Computed values

Compound & Space group & Case & Theory & Remark & Result \\
\hline
H$_{3}$PO$_{4}$-mediated scission of the Si–O bond of Si(CH$_{2}$NH$_{2}$)(OH)$_{2}$-OSiH$_{3}$, a cluster model of a low-κ film or a silane monolayer, in water & - & 3 further explicit waters, etchant at 1 mol/L, associative path & r²SCAN-D4/SMD//B3LYP-D4 & this method missed its lab check & free energy of the pre-reaction complex with respect to the isolated reactants at 25 °C -51.7 kJ mol⁻¹; free energy of the Si–O bond-forming transition state TS1 relative to the isolated reactants at 25 °C -20.8 kJ mol⁻¹; free energy of the adduct intermediate relative to the isolated reactants at 25 °C -29.8 kJ mol⁻¹; Gibbs free energy ΔG at 25 °C of the second transition state, in which the Si–O bond breaks and H is transferred, referenced to infinitely separated reactants -2.2 kJ mol⁻¹; G$_{rel}$ of the product complex (25 °C, reference: infinitely separated reactants) -41.6 kJ mol⁻¹ \\
α-cristobalite SiO2(101) with 4.9 single silanols per nm² & - & reaction O-SiH(NMe2)(OH)* + H2O → O-SiH(OH)2* + HNMe2 (co-reactant's ligand exchange; following O-H* + SiH(NMe2)3 → O-SiH(NMe2)2* + HNMe2 and then O-SiH(NMe2)2* + H2O → O-SiH(NMe2)(OH)* + HNMe2; the grafted Si is bonded to one O of the surface), 1.63 nm² cell & HSE06-D3(BJ)//r²SCAN+rVV10 with a CCSD(T) cluster correction & r2SCAN+rVV10 missed its lab check on barriers; a higher saddle may lie on the way; the by-product is still bonded & backward activation energy from the adsorbed product complex 0.30 eV \\
bare (0001)-oriented β-Si$_{3}$N$_{4}$ surface & - & surface N atom (bonded to 3 Si, and to Si of the adsorbate; level with the adsorbate-free surface's top heavy atom) beside intact adsorbed SiMe2(NMe2)2, coverage 0.67 per nm² & HSE06 ΔSCF on r²SCAN+rVV10 geometries & its lab check passed, but had no case like this; the surface is metastable, as it has a lower form; at best metastable, as a reacted form is lower & N 1s core-level binding energy (CLBE, from the surface's pre-adsorption vacuum level, aligned to one measured peak) 403.57 eV; ΔBE(N 1s) vs. the substrate peak 0.91 eV \\
R3m γ-InSe with 3.12% Cl_Se (Cl concentration 5.3×10²⁰ cm⁻³) & - & bulk layered crystal, periodic array of neutral dopants, site beside 3 In (in its layer's upper half, along z), at the undoped r2SCAN+rVV10 lattice, no spin-orbit coupling & HSE06 on r²SCAN+rVV10 geometries & this method missed its lab check; the sampled k-points may miss some valleys & electron Drude effective mass 0.345 m₀; intraband plasma frequency 1.46 eV \\
zinc-blende InP & F-43m & Be on In's site next to a vacancy of P, charge +2, C3v symmetry, local vibrational mode: the 3rd highest of 4 found about its light atoms, in a phonon gap & r²SCAN & the defect has a further local mode, which wasn't calculated; further local modes may be missing & mode kinetic energy fraction on the defect Be 0.20; largest single-atom fractional contribution to the mode kinetic energy among the 3 P neighbors 2.16 Å away from the Be of the defect 0.18; 2nd largest fractional contribution to the mode kinetic energy among the 3 P neighbours 2.16 Å away from the Be of the defect 0.17; fraction of the mode's kinetic energy on a P atom 2.16 Å from the defect's Be atom (3rd largest fraction among 3 such atoms) 0.16 \\
reaction Co(tmeda)Cl2* → Co(CH3N(CH2)CH2CH2N(CH3)CH3)Cl2* + H* on Si-terminated CoSi2(111) precovered with 6.1 I per nm² & - & 1.49 nm² cell, tmeda: tetramethylethylenediamine & rev-vdW-DF2 & the layer rearranges into a higher form than its reference, and a lower one may exist; the search may have missed a lower arrangement of the layer; the barrier may be too low, as DFT didn't follow the whole path & d$_{TS}$(C-H), breaking bond 1.50 Å; ν‡ (magnitude of the imaginary frequency, fixed slab) 645 1/cm; net QTAIM charge on the adsorbate in the transition state -0.78 e; E$_{ZPE}$(TS) − E$_{ZPE}$(IS) -0.21 eV \\
CH$_{3}$CH(CH$_{3}$)OH(ads) → CH$_{3}$C(CH$_{3}$)OH(ads) + H(ads) on acetylacetonate-covered Mo(110) (2.3 ligands/nm²) & - & 1.75 nm² cell, acac: acetylacetonate & RPBE//rev-vdW-DF2 & the layer has a lower arrangement that the search missed; the barrier may be too high, as the path starts above the reactants' lowest state; the clean surface's cell may differ in width & ΔE$_{a}$,app (covered − clean), with gas-phase reference states 1.23 eV \\
a free-standing (101) film of 4 cation layers cut from polar orthorhombic (Pca21) HfO2 & - & polar axis c, with 1 × (OH⁻ added on the positive face and H⁺ added on the negative face) per 36 Å² cell & r²SCAN+rVV10 & not checked against measurements; the bare film is only metastable & H$_{2}$O uptake energy of the bare film, normalised to the number of charge pairs placed on its faces (negative if favourable) -3.077 eV \\
zinc oxide & - & defect pair of a substitutional Ag impurity at the Zn site and a substitutional N impurity at the O site, in its lowest form at each charge & HSE & not checked against measurements & formation energy change ΔE$_{form}$ of the defect in charge state 0 for a -1.5% hydrostatic change in cell volume 105 meV; formation energy change ΔE$_{form}$ of the defect in charge state 0 for a +1.5% hydrostatic change in cell volume -105 meV; change in defect formation energy at -2% biaxial strain in the (001) plane for charge state 0 166 meV; change in defect formation energy at +2% biaxial strain in the (001) plane for charge state 0 -206 meV; formation energy at -1% strain under [100] uniaxial stress relative to the unstrained crystal, charge state 0, energetically most favourable orientation 8 meV; formation energy at +1% strain under [100] uniaxial stress relative to the unstrained crystal, charge state 0, energetically most favourable orientation -44 meV \\
cathodic half-reaction [Cu(NH$_{3}$)$_{4}$(H$_{2}$O)]³⁺ + e⁻ → [Cu(NH$_{3}$)$_{4}$(H$_{2}$O)]²⁺ in aqueous medium & - & - & PBE0-D3(BJ)/SMD//B3LYP-D4 with 12 explicit outer waters & the method's mean absolute error on like measurements is 0.19 V & standard potential E° vs. SHE 1.89 V \\
one rhodium atom incorporated on the niobium sublattice of NbSi$_{2}$ at 0.7 Å below the silicon-terminated (10-12) face & - & - & rev-vdW-DF2 & - & vertical offset of Rh above the highest atoms of the clean substrate -1.03 Å; off-center displacement of Rh 0.29 Å; shortest d(Rh–Si) 2.40 Å; shortest d(Rh–Nb) 3.00 Å; Bader net atomic charge Q(Rh) -0.82 e; maximum atomic displacement d$_{max}$ in the host 0.56 Å \\
Mo substituting for Si at the (131) twin boundary in C54 TiSi2 & - & 1.37 solute atoms per nm², with a the shortest axis and c the longest & r²SCAN + Landauer transport & this method missed its lab check on pure metals' clean boundaries; may not be converged & solute-induced increase in specific grain boundary resistance -0.010 fΩ m²; specific resistance 1.93 fΩ m²; average probability of electron reflection 54.7 %; conductance per area from the Landauer formula 0.2826 ×10¹⁵ S/m² \\
amorphous In-Ga mixed oxide with a molar In-to-Ga ratio of 1:2 & - & O atom (bonded to 1 In and 2 Ga at 1.83 to 2.18 Å) (the higher in coupling of 2 such), defect-free, quenched sample 8 & HSE06 on r²SCAN geometries & such values missed their lab check; a learned potential made the glass & ¹⁷O C_Q 6.49 MHz \\
dissociation of adsorbed CH$_{3}$CHCHC into adsorbed CH$_{3}$CCHC and H on Ir(100) & - & - & optB88-vdW//rev-vdW-DF2 & the same calculation in rev-vdW-DF2 missed its lab check & reaction barrier measured from the adsorbed reactant 0.65 eV \\
zinc-blende GeSi & F-43m & S on Ge's site, ordered model, neutral & PBEsol (partly with r²SCAN force constants) + T-matrix and Boltzmann transport & the same calculation in r2SCAN missed its lab check; rough, as it's largely extrapolated to long waves; rough, as its electronic state depends on the k-points; the real, disordered material conducts heat much less well; the force constants are rough & lattice part of the thermal conductivity at 300 K with 1 × 10²¹ defects per cm³ 7.99 W m-1 K-1 \\
amorphous oxide with a metal composition of In:Ga:Zn = 1:2:1 & - & O atom (bonded to 1 In and 3 Ga at 1.93 to 2.26 Å), defect-free, quenched sample 6 & r²SCAN & such values missed their lab check; a learned potential made the glass & ¹⁷O C_Q 2.15 MHz; quadrupole asymmetry parameter η 0.76 \\
rutile germanium dioxide & P4$_{2}$/mnm & substitutional Ta impurity at the Ge site, net spin 0 μB at charge +1 and 1 μB at charge 0 & HISS + one-dimensional multiphonon theory with HSE06 coupling & other routes probably dominate; such values missed their lab check badly, and real capture can be far faster & σ$_{n}$(T = 300 K) for direct multiphonon capture of an electron at a defect of charge +1 4.2e-14 cm² \\
initially bare amorphous-phase Al$_{2}$O$_{3}$ with 14.4 × 10¹⁴ S atoms/cm² incorporated in place of O & - & 1.11 nm² cell & RPBE//r²SCAN+rVV10 & a rebuilt layer, which a real surface needn't reach; one patch of a glass that a learned potential made; the slab may be too thin & E$_{vac}$(modified) − E$_{vac}$(unmodified), each relative to the potential deep in the slab 1.14 eV \\
near-interface Si dangling bond with three Si back-bonds at SiO$_{2}$/Si(001) & - & 0.7 Å into the Si from interface 2, total charge 0, reaction: Si-F + H2O → Si-OH + HF & HSE & one path at one site in one model; not checked against measurements & initial-state energy E$_{IS}$ referenced to the isolated neutral passivated dangling bond and H$_{2}$O(g) -0.03 eV; TS energy vs. isolated neutral passivated site + H$_{2}$O(g) 1.12 eV; energy of the final state with respect to the neutral passivated site alone and a free H$_{2}$O molecule 0.19 eV \\
bare NiAl(110) & - & ordered monolayer of the phosphonic acid C11H26NO3P (R-PO(OH)2 → RPO3H* + ½ H2, R = 11-aminoundecyl), 3.46 molecules per nm², 2 per cell & optB88-vdW on rev-vdW-DF2 geometries & this kind of calculation missed its lab check; such changes were mostly too negative; noisy by about 0.05 eV & work function shift relative to the uncoated surface -1.84 eV \\
iridium oxide & P4$_{2}$/mnm & I hopping between interstitial positions & r²SCAN & not checked against measurements; the small cell strains the interstitial, raising its energy; in at least one functional the barrier is too small to resolve; reaching this path from the most stable site may cost more & activation barrier for 3D migration neglecting zero-point vibrational energy 1.67 eV; migration energy for three-dimensional diffusion including zero-point energy 1.65 eV \\
4H-silicon carbide & P6$_{3}$mc & defect pair of a substitutional S impurity at the C site and a substitutional S impurity at the C site, 4H polytype, charge +1, spin 1/2, on the hexagonal site of C and the quasi-cubic site of C, about Cs symmetry, nucleus: S with 4 Si at 2.12 to 2.29 Å, part of the defect, 2.29 Å from the atom with the most spin & DD-PBE0 on HSE06 geometries & - & ³³S quadrupolar coupling constant C$_{Q}$ 4.14 MHz; integrated spin magnetization in the atom's Voronoi volume 0.019 electrons \\
a bilayer of GaSe-type GaInSe2 (Se-In-Ga-Se from the bottom) on ZrSe2 in AbC BaaB stacking & - & sites lettered from the bottom, anions in capitals, strained to a common lattice & r²SCAN+rVV10 & not checked against measurements & Γ-point valence band edge referenced to the upper vacuum level -5.822 eV; share of the VBM partial charge density in layer 1 from the bottom 96 %; share of the VBM partial charge density in layer 2 from the bottom 4 %; vacuum-aligned CBM at M (top-side vacuum reference) -4.879 eV; fraction of the CBM probability density in layer 1 from the bottom 99 %; fraction of the CBM probability density in layer 2 from the bottom 1 % \\
gallium vacancy near the interface of Al$_{2}$O$_{3}$ with the (110) surface of In$_{0.5}$Ga$_{0.5}$As & - & 1.0 Å into the In0.5Ga0.5As from interface 1, the upper (110) face of In0.5Ga0.5As against Al2O3, at a site bonded to 3 As + 1 O & HISS & one site in one model; one charge is only metastable; the defect moves or rebonds away from this site; includes a wider rearrangement of the stack; not converged with the cell's size; the same calculation in HSE06 missed its lab check & +3/+2 trap level above the In$_{0.5}$Ga$_{0.5}$As valence band edge -0.03 eV; +3/+1 trap level above the In$_{0.5}$Ga$_{0.5}$As valence band edge -0.05 eV; +2/+1 trap level above the In$_{0.5}$Ga$_{0.5}$As valence band edge -0.07 eV \\
amorphous oxide with a metal composition of In:Ga:Zn = 1:1:4 & - & H atom (neighbours Zn at 1.63 Å (which has 3 O), Zn at 1.67 Å (3 O); nearest O at 2.41 and 2.85 Å) at an O vacancy with one H 3.4 Å away (charge -1; as H on metal; the missing O was bonded to 1 Ga and 2 Zn; the metals nearest to the vacant site are Zn at 1.6 Å, Zn at 1.7 Å, Zn at 2.1 Å, Zn at 2.2 Å and Zn at 3.3 Å) & r²SCAN & such values missed their lab check, which had only other elements; a learned potential made the glass; it may ionize in a larger cell; metals trap two of the electrons, and in HSE06 such forms are almost never as stable as charge +1; includes a lasting rearrangement of the glass & nuclear quadrupole coupling constant C_Q of ²H 0.079 MHz; quadrupole asymmetry parameter η 0.20 \\
the reaction Ru(acac)2(CO)2* → Ru(acac)(CO)2* + acac* on Ru(0001) precovered with 4.4 C2H5 per nm² & - & 1.59 nm² cell, acac: acetylacetonate & harmonic transition-state theory on rev-vdW-DF2 & this method missed its lab check on clean surfaces' barriers; the layer rearranges into a higher form than its reference, and a lower one may exist; the search may have missed a lower arrangement of the layer; a lower path may have been missed; may be too fast, as any rise to the separated fragments isn't counted & base-10 logarithm of the forward reaction rate constant in s⁻¹ at 200 °C -1.7; base-10 logarithm of the forward reaction rate constant in s⁻¹ at 300 °C 1.1; base-10 logarithm of the forward reaction rate constant in s⁻¹ at 400 °C 3.0 \\
monoclinic (P21/c) Hf0.75Zr0.25O2 with Ca on 6.25% of the cation sites and compensating vacancies on 3.12% of the O sites & - & stress-free, one quasi-random Hf23Zr7Ca2O62 cell & r²SCAN+rVV10 & - & average Bader charge per Ca atom 1.57 e; average Bader charge per Hf atom 2.72 e; average Bader charge per Zr atom 2.67 e; average Bader charge per O atom -1.36 e \\
the gas-phase oxygen transfer IrCl3 + N2O → IrOCl3 + N2 & - & - & ωB97M-V//ωB97X-D3(BJ) & - & triplet-path quantum tunneling correction factor (Eckart method, highest TS, T = 100 °C) 1.6; triplet-path quantum tunneling correction factor (Eckart method, highest TS, T = 200 °C) 1.3; triplet-path quantum tunneling correction factor (Eckart method, highest TS, T = 300 °C) 1.2; triplet-path quantum tunneling correction factor (Eckart method, highest TS, T = 400 °C) 1.2 \\
Al–N(CH$_{3}$)$_{2}$ bond cleavage in Al(N(CH$_{3}$)$_{2}$)* to give Al* + N(CH$_{3}$)$_{2}$* on the Al-terminated (10-11) surface of Ni$_{2}$Al$_{3}$ & - & - & harmonic transition-state theory on optB88-vdW//rev-vdW-DF2 & the same calculation in rev-vdW-DF2 missed its lab check on barriers & base-10 logarithm of the forward reaction rate constant in s⁻¹ at 200 °C 6.3; base-10 logarithm of the forward reaction rate constant in s⁻¹ at 300 °C 7.5; base-10 logarithm of the forward reaction rate constant in s⁻¹ at 400 °C 8.4; log₁₀(k_−1/s⁻¹), reverse step, per site with θ = 1 for each reacting adsorbate, T = 300 °C 3.1 \\
rutile TiO2 with 4 interstitial H and 1 Ti vacancy in 16 formula units & - & lowest arrangement found, stress-free, space group P1, the ideal rutile cell's axes a ≤ b & LDA & not checked against measurements; the rutile cell can't hold a distortion that may lower it; undoped rutile TiO2 comes out much too soft; includes local shifts around the defects & average Ti polar off-centering along a 0.027 Å; site-averaged Ti polar displacement δ$_{b}$ 0.015 Å; average Ti polar off-centering along c 0.027 Å \\
WO$_{2}$(CH$_{3}$O)Cl + CH$_{3}$OH → WO$_{2}$(CH$_{3}$O)$_{2}$ + HCl (gas-phase protonolysis) & - & - & PW6B95-D3(BJ)//ωB97X-D3(BJ) & the same calculation in ωB97M-V missed its lab check on activation energies & enthalpy barrier at 298 K with respect to the free reactants on the singlet potential energy surface 21.9 kJ mol⁻¹ \\
rutile (titanium dioxide) & - & substitutional Ru impurity at the Ti site, charge +1, spin 3/2, about D2h symmetry, nucleus: Ti with 6 O at 1.93 to 2.02 Å, 3.59 Å from the atom with the most spin, mean of 4 alike & HSE & hardly checked against measurements for such a metal & isotropic part of the ⁴⁷Ti hyperfine tensor -0.75 MHz; ⁴⁷Ti anisotropic hyperfine coupling b (A∥ = a + 2b) -0.17 MHz \\